1. amorphous InGaZnO4 of low density (4.75 g/cm³), In atom (with a share of the trapped electrons; neighbours O at 2.11, 2.21, 2.24 and 2.25 Å; nearest metal Zn at 2.58 Å; 1.52 Å from the defect) at an O vacancy (charge 0; the missing O was bonded to 1 In, 1 Ga and 1 Zn; nearest metals In at 1.5 Å, Zn at 1.7 Å, Ga at 2.7 Å, Zn at 2.9 Å and Zn at 3.5 Å): DFT-r2SCAN (remark: a learned potential made the glass; includes a lasting rearrangement of the glass) gain of s electrons in the atom's sphere (relative to the same atom without the defect) 0.13